{"compound": "a free-standing (110) film of 6 cation layers cut from tetragonal (P42/nmc) Hf0.5Zr0.5O2", "system": "indexed on a 3.6 × 3.6 × 5.2 Å cell, Hf and Zr in alternate planes, 1×2 cell, bare, held to its symmetry", "method": "r2SCAN+rVV10", "remark": "not checked against measurements; keeps its phase only while its symmetry is held", "effective coordination number in cation layer 1 from the surface, averaged over both faces": 5.3, "effective coordination number in cation layer 2 from the surface, averaged over both faces": 6.3, "effective coordination number in cation layer 3 from the surface, averaged over both faces": 6.7}